Calculated properties

Calculations on SiH3OC(CF3)(CHC(CF3)(O)) adsorbed on Ir(211) with rev-vdW-DF2 (remark: some starts fell apart, so it may be short-lived) yield a maximum C–F bond distance in the adsorbate of 1.37 Å.

With B3LYP-D4/C-PCM with 12 explicit outer waters, we obtain for aqueous [Au(S2O3)2]³⁻ (linear, singlet, ligand bound by 2 S; ligand, in any protonation state: thiosulfate) a d$_{av}$(Au–S_ligand) of 2.334 Å, a n$_{HB}$ donated to outer-shell waters of 0.00 and a H-bond count with outer waters (solute as acceptor) of 12.

Calculations on face-centred cubic copper (110) surface carrying one silicon adatom per surface cell (108 Å² surface cell) with r2SCAN meta-GGA yield a mean length of the Cu–Si bonds joining the added atoms to the substrate of 2.36 Å.

Calculations on the reaction BuCHCH2 → C6H11* + H* (by C-H scission; BuCHCH2 = 1-hexene) on bare molybdenum(110) (1.12 nm² cell) with optB88-vdW//r2SCAN+rVV10 (remark: r2SCAN+rVV10 missed its lab check on barriers) yield an E$_{TS}$ − E$_{IS}$, with the adsorbed state as initial state (IS) of 0.52 eV and a transition-state energy relative to the separated reactants of -1.42 eV.

Calculations on an N vacancy near the h-BN/monolayer MoS$_2$ interface (1.8 Å into the h-BN from interface 1, total charge +2, reaction: H in the N vacancy → the vacancy + H on a nearby anion) with r2SCAN+rVV10 (remark: one path at one site in one model; more than one step, with one saddle converged; not checked against measurements) yield an activation energy of the forward reaction of 1.38 eV and an energy of the transition state relative to the final state of 0.67 eV.

With r2SCAN+rVV10, we obtain for a surface O atom (bonded to Si, and to Hf of the adsorbate; 0.4 Å below the adsorbate-free surface's top heavy atom) beside the adsorbed product of the step O-H* + Hf(OEt)4 → O-Hf(OEt)3* + EtOH on (101) face of alpha-cristobalite SiO$_2$ carrying 4.9 hydroxyls per square nanometre as single silanols (coverage 0.61 per nm²) (remark: the product may have lower forms) a r(O-Si) of 1.59 Å and a r(O_surf–Hf_ads) of 1.97 Å.

With r2SCAN (VASP), we obtain for sulfur at a substitutional silicon site at the extrinsic stacking fault on the (111) plane in Si (Fd-3m) (charge 0) (remark: not checked against measurements) a segregation energy at the site closest to the fault plane (negative = bound) of -0.089 eV, a ΔE$_{seg}$ (most favorable site near the fault, negative = segregation favored) of -0.112 eV and a Δγ per 1% of sites (dilute random solution estimate) of -3.0 mJ/m².

Calculations on layered hexagonal (held flat) AlN with B on 6.25% of the cation sites (stress-free, one quasi-random Al45B3N48 cell) with r2SCAN meta-GGA (remark: not checked against measurements) yield a ΔE vs. wurtzite (B4) of 272.6 meV per formula unit.

Calculations on a freestanding HfO$_2$ membrane with (011) faces and 8 cation layers, derived from the polar oIII polymorph (Pca2_1) (polar axis c, with 1 × (O replaced by 2 Cl) on each face per 37 Å² cell) with r2SCAN+rVV10 (remark: not checked against measurements; it may have no barrier to the lower form; only metastable) yield an average bond length d$_{avg}$ in cation layer 7 counted from the face on the positive side of the polarization of 2.156 Å and an average bond length d$_{avg}$ in cation layer 8 counted from the face on the positive side of the polarization of 2.155 Å.

With HSE06 (partly with r2SCAN force constants) + T-matrix and Boltzmann transport, we obtain for a substitutional lithium impurity at the silicon site in beta-Si$_3$N$_4$ (charge -3, no free-carrier scattering, 1e20 defects/cm³, 300 K, relaxation-time approximation) (remark: the same calculation in r2SCAN missed its lab check on dopants that give free carriers; the defect's scattering is probably a little low; this method makes the pure crystal's conductivity far too high) a cut-off frequency below which phonon modes account for 50% of the lattice heat conduction of 3.4 THz and a phonon mean free path Λ corresponding to a normalized cumulative thermal conductivity of 50% of 430 nm.

Calculations on the 180° domain boundary on (10-10) in wurtzite Al$_{0.250}$Ga$_{0.750}$N (the zigzag inversion boundary IDB*, one random arrangement of 216 sites) with r2SCAN on r2SCAN+rVV10 geometries (remark: not checked against measurements) yield a DW energy of 315 mJ/m² and an average domain wall migration barrier per unit area for a one-step advance of a flat wall of 565 mJ/m².

Calculations on a Ga atom (bonded to 5 O; 3.95 Å from the defect) at interstitial H (charge +1; as a hydroxyl; nearest metals Ga at 2.4 Å, In at 2.6 Å, Zn at 2.6 Å, Ga at 2.8 Å and In at 3.1 Å) in amorphous In-Ga-Zn-O (In:Ga:Zn = 3:2:1) with r2SCAN meta-GGA (remark: not checked against measurements; a learned potential made the glass; without the cell's charged background, about 0.2 eV higher per unit of positive charge; with the core hole its sign may differ) yield an initial-state Ga 1s core-level binding energy shift relative to the Ga average in the defect-free film of -0.14 eV and a defect-induced initial-state shift in the Ga 1s binding energy of the same atom of 0.04 eV.

With PBEsol + Boltzmann transport with a constant mean free path, we obtain for Y$_4$Co$_3$Ga$_{16}$ (P4/mmm) (r2SCAN structure) (remark: not checked against measurements) a transverse ordinary magnetoresistance Δρ/ρ$_0$ (three-axis mean, B × mean free path = 100 T·nm) of 2.4 %, a transverse ordinary magnetoresistance Δρ/ρ$_0$ (three-axis mean, B × mean free path = 1000 T·nm) of 76 %, an orbital Δρ/ρ (B ∥ I, three-axis average, Bℓ = 100 T nm) of 1.5 % and an orbital Δρ/ρ (B ∥ I, three-axis average, Bℓ = 1000 T nm) of 24 %.

Calculations on an O atom (neighbours Ga at 1.91 Å (which has 3 O), Zn at 2.00 Å (5 O), In at 2.17 Å (5 O), In at 2.33 Å (5 O); 3.26 Å from the defect) at an O vacancy (charge +1; the missing O was bonded to 2 In and 1 Ga; nearest metals Ga at 2.0 Å, In at 2.3 Å, In at 2.7 Å, Zn at 3.6 Å and Ga at 3.8 Å) in amorphous In-Ga-Zn oxide (In:Ga:Zn = 10:1:1) with HSE06 on r2SCAN geometries (remark: a learned potential made the glass; this form is never the stable one in HSE06) yield a s contribution to the local spin moment in the PAW sphere of 0.005 electrons and a spin-up minus spin-down p occupancy of the atom's PAW sphere of 0.026 electrons.

With r2SCAN meta-GGA, we obtain for polar orthorhombic (Pca21) HfO2 with Sc on 6.25% of the cation sites and compensating vacancies on 1.56% of the O sites (stress-free, one quasi-random Hf30Sc2O63 cell, lowest unconstrained path found for polarization reversal in 32 formula units) (remark: not checked against measurements) a transition-state energy for polarization switching, relative to the initial polar state of 57.9 meV per formula unit.

Calculations on the reaction H* + H* → H2(g) (recombinative desorption) at the two atoms of one dimer (Ge-H and Ge-H) on otherwise clean Ge(001)-2×1, strained by −1.5% in its plane (2.48 nm² cell) with r2SCAN+rVV10 (remark: other bonds change too; the surface rearranged as it relaxed) yield a zero-point correction to the activation barrier of -0.11 eV and a ZPE contribution to the reaction energy, taken to the separated products of -0.13 eV.

Calculations on the reaction SiHCl3(g) → SiHCl2* + Cl* (dissociative adsorption) at two bonded surface atoms (bare Ge and bare Ge) on otherwise H-covered Si(110) (1.25 nm² cell) with transition-state theory on rev-vdW-DF2//r2SCAN+rVV10 (remark: r2SCAN+rVV10 missed its lab check on barriers) yield a log₁₀ of the rate of crossing the barrier from the gas, per free site, in s⁻¹, at p = 1 Torr and T = 400 °C of -0.6, a log₁₀ of the rate of crossing the barrier from the gas, per free site, in s⁻¹, at p = 1 Torr and T = 600 °C of -0.2, a log₁₀ of the rate of crossing the barrier from the gas, per free site, in s⁻¹, at p = 1 Torr and T = 800 °C of 0.1, a log₁₀ of the rate of crossing the barrier from the gas, per free site, in s⁻¹, at p = 1 Torr and T = 1000 °C of 0.3, a log10 of the surface reaction rate constant in s⁻¹, starting from the adsorbed state, at 400 °C of 8.2 and a log10 of the surface reaction rate constant in s⁻¹, starting from the adsorbed state, at 600 °C of 9.0.

With ωB97M-V//r2SCAN+rVV10, we obtain for the reaction Al* + 3 F* + 2 HI(g) → Al vacancy + AlFI2(g) + 2 HF(g) at a top Al atom (originally bonded to 5 F) on alpha-AlF$_3$ (01-12), 5-fold coordinated site (1.92 nm² cell) (remark: r2SCAN+rVV10 missed its lab check on which materials etch) an overall reaction energy per atom removed of 6.11 eV.

Calculations on the 180° domain boundary on (10-10) in wurtzite GaN (the zigzag inversion boundary IDB*) with r2SCAN+rVV10 (remark: not checked against measurements; small changes of the gap are unreliable) yield a computed band-gap energy (of a single domain, on the supercell's k-mesh) of 2.37 eV, a computed band-gap energy (with the walls, on the supercell's k-mesh) of 2.38 eV, a valence band maximum relative to that of a single domain of 0.02 eV and a CBM relative to the single-domain CBM of 0.03 eV.

With HSE06 on r2SCAN+rVV10 geometries, we obtain for polar Pca2₁ Hf$_{0.5}$Zr$_{0.5}$O$_2$ containing Gd on 6.25% of cation sites together with compensating O-site vacancies on 1.56% of O sites ((111) film at 0% biaxial strain, one quasi-random Hf15Zr15Gd2O63 cell, lowest unconstrained path found for polarization reversal in 32 formula units) (remark: 4f levels left out) a computed band-gap energy (at the transition state) of 5.29 eV.

With transition-state theory on optB88-vdW//r2SCAN+rVV10, we obtain for the reaction O-H* + MoO2Cl2 → O-MoO2Cl* + HCl at a full inhibitor layer of (dimethylamino)trimethylsilane (bound by SiMe3(NMe2) + H* → SiC3H9* + C2H7N; 3.0 per nm²), less one molecule per cell, on m-ZrO$_2$(-111) hydroxylated with 4.5 bridging OH nm⁻² (1.33 nm² cell, gas at 10 Pa) (remark: not checked against measurements; from a constrained structure, not a true saddle; the products lie above the transition state; with estimated vibrations) a log₁₀ of the net reaction rate per surface site (s⁻¹) at 250 °C, side reactions ignored of 4.2, a log₁₀ of the net reaction rate per surface site (s⁻¹) at 400 °C, side reactions ignored of 4.2 and a log₁₀ of the net reaction rate per surface site (s⁻¹) at 550 °C, side reactions ignored of 4.1.

Calculations on a substitutional nitrogen impurity at the oxygen site in anatase TiO$_2$ (charge +2, spin 1/2, about Cs symmetry, nucleus: Ti with 5 O at 1.84 to 1.96 Å and 1 N at 2.08 Å, 2.08 Å from the atom with the most spin) with PBEsol on HSE06 geometries (remark: this charge is never the stable one) yield a ⁴⁷Ti Fermi contact term a$_{iso}$ of 2.56 MHz, an A$_{dip}$(⁴⁷Ti) (A∥ = A$_{iso}$ + 2A_dip) of 0.25 MHz, a nuclear quadrupole coupling constant C$_Q$ of ⁴⁷Ti of 35.3 MHz and a Voronoi atomic spin population ρ of 0.002 electrons.

Calculations on the Xe–Bi pair (neutral atoms, isolated) (lowest electronic state found, relative to the separate atoms) with scalar-relativistic ωB97M-V (remark: not checked against measurements; lacks spin-orbit coupling, which matters here) yield an E$_{int}$ at R = 2 Å of 11.36 eV, an E$_{int}$ at R = 2.2 Å of 5.904 eV, an E$_{int}$ at R = 2.4 Å of 3.194 eV, an E$_{int}$ at R = 2.6 Å of 1.900 eV, an E$_{int}$ at R = 2.8 Å of 1.326 eV and an E$_{int}$ at R = 3 Å of 0.843 eV.

With B3LYP-D4/C-PCM, we obtain for transition state 1 in the aqueous-phase Si–N scission of the SiCN model cluster Si(CH$_3$)$_3$-NHSiH$_3$ by HF (3 further explicit waters, etchant at 1 mol/L, associative path; at this point: Si-F forms) a Si(central)–N(leaving) bond length of 1.941 Å, a magnitude of the imaginary wavenumber of 75 cm⁻¹, a length of the partially formed Si-F bond of 2.635 Å and a ∠(forming bond, bond to LG) of 178 °.